Computed values

At the r2SCAN meta-GGA level, the (33-65)[1-100] symmetric tilt grain boundary in hcp Ru shows a shortest Ru-Ru distance of 2.35 Å.
According to rev-vdW-DF2, the reaction SiH(CH3)3* → Si(CH3)3* + H* on Co(0001) (remark: not checked against measurements) has a reaction energy (each species adsorbed separately) of -1.03 eV.
At the r2SCAN meta-GGA level, Al vacancy in Al3Ta in I4/mmm (D022 structure) (remark: this method missed its lab check on diffusion in compounds) shows a migration barrier (in the basal plane) of 1.19 eV, an activation energy of diffusion, formation plus migration (in the basal plane, stoichiometric crystal at 300 °C) of 2.87 eV, a migration barrier counted from the lowest metastable state on its path (in the basal plane) of 0.67 eV, a migration barrier (along c) of 1.37 eV and an activation energy of diffusion, formation plus migration (along c, stoichiometric crystal at 300 °C) of 3.05 eV.
According to r2SCAN + SOC + Boltzmann transport with a constant mean free path, antifluorite Ir2P (r2SCAN lattice parameters and atomic positions) (remark: the same calculation in r2SCAN missed its lab check; the lattice has imaginary phonons at 295 K in one or more functionals) has an apparent carrier density from the size of the mean Hall coefficient at 295 K of 2.68 ×10²² cm⁻³ and a Hall mobility at 295 K per nm of mean free path of 2.47 cm²/(V s).